HSE06 gives Mg2Cd2SeTe3 [Pm] a cell volume per atom of 32.7 Å³/atom.

SevenNet-0 (machine-learned potential) gives C$_{i}$[0] in GaRh$_5$Y$_6$ [#12] (24-atom cell, chemical potentials of the pure elements) a ΔE$_f$ of 0.99 eV.

PBEsol predicts that Fe substituting for Ni (site 2 of 2) in Ni6ZnSn [P-6m2] (1 in 18) (remark: doubtful) has a net spin magnetisation per cell of 5.429 Bohr magnetons.

HSE06 gives a (100)-oriented surface of Zn$_2$MoHf$_2$ [#65] (thickness t = 7.3 Å) (remark: doubtful) a DOS within ~0.2 eV of E$_F$ of 0.744 states/eV per atom.

r²SCAN+D3(BJ)+SOC predicts that a freestanding sheet of GeSeTe [#12] (thickness 1 layer) has a DOS within ~0.2 eV of E$_F$ of 0.381 states/eV per atom.

HSE06 gives a (100)-oriented surface of Sn$_6$Fe$_4$Mg [#121] (thickness t = 9.8 Å) (remark: doubtful) an electron spin polarization in an energy window around E$_F$ of 5.51 %.

r²SCAN+D3(BJ) predicts that a (100)-oriented surface of BiLuO$_3$ [#62] (thickness t = 6.1 Å) has a CBM depth below vacuum of 2.74 eV.

HSEsol+SOC predicts that a (11$\bar{2}$0)-oriented surface of GaBiTeO$_6$ [#149] (thickness t = 7.8 Å) (remark: doubtful: it includes the strain energy of another functional's geometry) has a surface energy σ of 1.15 J/m^2.

r²SCAN+D3(BJ)-ATM+SOC predicts that Ta substituting for Ti in Ti2MoSb [P4/mmm] (1 in 16) has a ΔE$_{sub}$ of 0.66 eV.

LDA predicts that a (101)-oriented surface of cristobalite-type GeO$_2$ [#92] (thickness t = 12.3 Å) has a VBM depth below vacuum of 8.65 eV.

BEEF-vdW gives Pt$_3$Al$_3$NbTi [#25] a DOS within ~0.4 eV of E$_F$ of 0.682 states/eV per atom and a formation energy referenced to the Pmmn phases of Nb$_2$Al$_3$Pt$_3$ and Ti$_2$Al$_3$Pt$_3$ of 0.961 meV per atom.

PBEsol predicts that a thin (10$\bar{1}$0)-oriented layer of CuPt$_2$SrSi$_2$ (about 11 Å thick, orientation given in the ordered crystal's axes, with palladium in place of the outermost platinum) has a nearest-neighbor distance averaged over all atoms of 2.533 Å, a vertical distance between the top and bottom atoms of 9.449 Å and a distance from a substituted site to the nearest host atom in the film of 2.279 Å.

r2SCAN gives a (110)-oriented surface of AuNb [#123] (thickness t = 8.0 Å) a nearest-neighbor distance averaged over all atoms of 2.810 Å, a film thickness measured between the outermost atomic centers of 6.024 Å and a min. internuclear distance of 2.767 Å.

vdW-DF3-opt2 predicts that V$_{Y}$[0] in ordered YTa$_{0.5}$Nb$_{0.5}$Si [#115] (24 atoms/cell) has a DOS within ~0.4 eV of E$_F$ of 0.703 states/eV per atom.

PET-OMat-S (machine-learned potential) predicts that rhombohedral Cl6K3Ti [R-3, No. 148] has a polycrystalline shear modulus in the Voigt-Reuss-Hill approximation of 6.55 GPa, a modulus of elasticity (Hill average) of 17.25 GPa, an elastic stiffness constant C$_{11}$ of 28.04 GPa, an elastic stiffness constant C$_{12}$ of 13.34 GPa, an elastic stiffness constant C$_{13}$ of 9.87 GPa and an elastic stiffness constant C$_{33}$ of 21.06 GPa.

r2SCAN predicts that Cu substituting for Pd in PdAgZn2 [Fm-3m] (1 in 8) has a lattice parameter a of 6.156 Å, a mean distance between the dopant and its 8 nearest neighbours of 2.627 Å and an atomic volume change ΔΩ/Ω$_0$ of -0.578 %.

PBEsol predicts that Se substituting for O (5-fold site) in YVO3 [Pnma] (1 in 24) has a DOS within ~0.4 eV of E$_F$ of 0.462 states/eV per atom, an electron spin polarization in an energy window around E$_F$ of 96.57 %, a net spin magnetisation per cell of 16 Bohr magnetons and a largest atomic spin magnetic moment of 1.579 Bohr magnetons.

PBEsol predicts that Nb$_{Mo}$ in CrMo$_2$VN$_4$ [#187] (sublattice concentration 1/8) has a ΔE$_{sub}$ of -1.04 eV.

r2SCAN predicts that a (110)-oriented surface of Ni$_2$Co [#15] (thickness t = 10.6 Å) has a WF of 4.54 eV.

PBEsol+D3(BJ) predicts that Bi4STe2Se3 [Cm] has a hole conductivity effective mass (directional harmonic mean) of 0.309 m₀.

PBEsol0 predicts that a neutral Zn vacancy (site 2 of 3) in Be3CdZn3S7 [R3m] (42-atom cell) (remark: doubtful: the moment doesn't fit the electron count, so bands are partly filled on this k-mesh) has a calculated widest gap in the density of states around E$_F$ of 2.889 eV, a calculated occupied-unoccupied gap of 0.000 eV, a net spin magnetisation per cell of 1 Bohr magnetons and a largest atomic spin magnetic moment of 0.451 Bohr magnetons.

OFR2 gives Ti$_{Nb}$[0] in TiNbCSn [#164] (32 atoms/cell) a DOS within ~0.4 eV of E$_F$ of 0.511 states/eV per atom.

r2SCAN predicts that Au$_{Mg}$ (site 3 of 3) in ordered BaMg$_2$Sn$_{1.5}$Ge$_{0.5}$ [#21] (sublattice concentration 1/12) has a lattice parameter a of 6.837 Å, a cell parameter along the b axis of 6.825 Å, a lattice parameter c of 12.07 Å, a mean distance between the dopant and its 5 nearest neighbours of 2.770 Å and an atomic volume change ΔΩ/Ω$_0$ of -0.609 %.

r2SCAN predicts that a freestanding sheet of CoMn$_2$O$_6$ [#12] (2-layer stack) (remark: not the ground state) has a VBM depth below vacuum of 8.37 eV.

r2SCAN gives V$_{Sr}$[0] in RuSr$_2$LiO$_6$ [#225] (40 atoms/cell) an average outward displacement of the defect's nearest neighbors of 0.043 Å and a largest host-atom relaxation distance of 0.076 Å.

SevenNet-l3i5 (machine-learned potential) gives V$_{Zn}$[0] in ordered Mg$_{0.5}$Zn$_{0.5}$TiPd$_2$ [#166] (32-atom cell, chemical potentials of the pure elements) a ΔE$_f$ of 1.24 eV.

HISS gives Pt$_{Au}$ in CuAuBa [#187] (sublattice concentration 1/8) (remark: doubtful) a DOS within ~0.4 eV of E$_F$ of 0.295 states/eV per atom.

LDA predicts that a (100)-oriented surface of GaRh$_2$BaAs [#107] (thickness t = 4.2 Å) has a WF of 4.37 eV.

HSE06 gives V$_{Ni}$[0] (site 2 of 4) in Ni$_4$PtIr$_3$Si$_8$ [#6] (32 atoms/cell) a DOS within ~0.4 eV of E$_F$ of 0.190 states/eV per atom.

LDA gives CoIrTiSi [#216] (remark: not the ground state; doubtful: it includes the strain energy of another functional's geometry) an enthalpy of formation of -0.71 eV atom⁻¹.

AM05 predicts that δ-Al$_3$Pd$_2$ has a DOS within ~0.4 eV of E$_F$ of 0.237 states/eV per atom.

HSEsol predicts that CrV$_3$Nb$_2$W$_2$C$_6$ [#6] has a DOS within ~0.4 eV of E$_F$ of 0.389 states/eV per atom.